Simulation summary

- Sr2Zn3In [Fmmm]: r2SCAN meta-GGA reflectance (λ = 450 nm) 33 %, reflectance (λ = 550 nm) 62 %, reflectance (λ = 633 nm) 76 %, reflectance (λ = 650 nm) 77 %